First-principles data

1. HfTiN<sub>2</sub>Cl<sub>2</sub> in P2<sub>1</sub>/m, no. 11: HSE06 hybrid DFT computed band gap 2.14 eV
2. Fe2PtNi in P4/mmm, Co substituting for Ni, 12.5% Co: GGA-PBEsol lattice constant a 3.642 Å, lattice constant c 3.663 Å, mean distance from the doped site to its 12 nearest neighbours 2.577 Å, change in volume per atom 0.042 %
3. CuGaSSe(010) in Cc, no. 9, 7.8 Å film: GGA-PBE surface energy 0.34 J/m²
4. W3Mo2 in Fmmm: DFT-LDA density of states within about 0.2 eV of the Fermi level 0.517 states/eV per atom
5. Zr4TaNbW2C8 in P-1: rSCAN (remark: doubtful: it includes the strain energy of another functional's geometry) energy of formation -0.72 eV per atom
6. GeSi2N4 in P21/m, neutral Si vacancy (site 2 of 2), 28-atom cell, from the pure elements: GGA-PBE (remark: doubtful: it includes the strain energy of another functional's geometry) defect formation energy 11.26 eV
7. SiGe(11-20) in R3m, no. 160, 6.0 Å film, hydrogen-capped: HSE06@PBE computed smallest direct gap 2.084 eV
8. Mg<sub>4</sub>ZnO<sub>5</sub> in R-3m, no. 166, point defect In<sub>Zn</sub>, 1 in 4: GGA-PBE lattice constant a 3.046 Å, lattice constant c 37.45 Å, mean distance from the doped site to its 6 nearest neighbours 2.251 Å, change in volume per atom 3.068 %
9. Pt, point defect Li<sub>Pt</sub>, 1 in 27: GGA-PBEsol density of states within about 0.4 eV of the Fermi level 1.345 states/eV per atom
10. TaNb<sub>4</sub>N<sub>5</sub> in P-6m2, no. 187: GGA-PBEsol density of states within about 0.4 eV of the Fermi level 0.149 states/eV per atom
11. HfZrO<sub>4</sub> in Pc, no. 7, point defect Zr<sub>Hf</sub> (q = 0), 24-atom cell, from the pure elements: r2SCAN meta-GGA (remark: doubtful: it includes the strain energy of another functional's geometry) defect formation energy 0.38 eV
12. Sn<sub>2</sub>CGe in R3m, no. 160: GGA-PBE lattice constant a 3.960 Å, lattice constant c 20.09 Å, density 5.881 g/cm³, mean distance to the nearest neighbour 2.344 Å, shortest distance between two atoms 2.219 Å
13. TiCrN<sub>2</sub> in P4/mmm, no. 123: GGA-PBE density of states within about 0.2 eV of the Fermi level 0.311 states/eV per atom, mean Fermi velocity 5.822 10⁵ m/s, spin polarisation near the Fermi level -18.73 %, largest spin moment on one atom 2.533 μB
14. PbSnSSe in R3m, no. 160: GGA-PBEsol bulk modulus 58 GPa
15. In<sub>2</sub>Ga<sub>4</sub>SeS<sub>5</sub>, point defect Zn<sub>Ga</sub> (site 1 of 4) in a sheet, 1 in 12: GGA-PBEsol net spin moment of the cell 1 μB, largest spin moment on one atom 0.299 μB
16. GeSi<sub>4</sub> in R3m, no. 160, point defect V<sub>Si</sub> (q = 0) (site 2 of 8), 40-atom cell: MS2 computed gap between filled and empty levels 0.000 eV
17. Nb<sub>2</sub>SC MAX phase(11-20) in P6<sub>3</sub>/mmc, no. 194, 6.5 Å film: GGA-PBEsol computed band gap 0.00 eV [experimental value: bulk Nb2SC (P63/mmc): band gap = 0 eV (a metal, no gap)]
18. WMoS<sub>2</sub>Se<sub>2</sub> in Cm, no. 8, two-dimensional (2D) nanosheet, 2 layers: DFT-LDA (remark: doubtful) ionization potential 5.37 eV
19. TiZr<sub>2</sub>S<sub>6</sub>, two-dimensional (2D) nanosheet: WC computed band gap 0.53 eV
20. C1b MnPtSb: WC density of states within about 0.4 eV of the Fermi level 0.282 states/eV per atom, spin polarisation near the Fermi level 67.32 %, largest spin moment on one atom 4.039 μB [experimental value: ordered moment = 4.02 μB (half-Heusler, for Mn, spin moment only, XMCD sum rules)]
21. PtNiGe<sub>2</sub>(010) in Pmc2<sub>1</sub>, no. 26, 12.1 Å film: GGA-PBE surface energy 1.55 J/m²
22. CaCd<sub>2</sub>As<sub>2</sub>(11-20) in P-3m1, no. 164, 6.6 Å film: WC electron affinity 3.99 eV
23. Cs<sub>3</sub>RbCl<sub>4</sub> in Cmmm, no. 65, point defect Cs<sub>Rb</sub> (q = 0), 32-atom cell: HSE03 computed widest gap near the Fermi level 6.075 eV, computed gap between filled and empty levels 6.075 eV
24. NaSnN in P63mc, (11-20) surface, 6.6 Å film: HSE06 hybrid DFT electron affinity 2.44 eV